Formula & Symmetry & Case & Method & Result \\
\hline
ZrO2 with the monoclinic P21/c structure and dual cation substitution by Ba (6.25%) and Nb (12.5%) & - & zero external stress, random alloy modelled by one Zr26Nb4Ba2O64 SQS & r²SCAN+rVV10 & mean Bader charge on Nb atoms 2.85 e; mean Bader charge on Zr atoms 2.68 e; mean Bader charge on Ba atoms 1.54 e; mean Bader charge on O atoms -1.32 e \\
NbAl3 & I4/mmm & - & r2SCAN & average Bader charge of Nb -0.58 e; average Bader charge of Al 0.19 e \\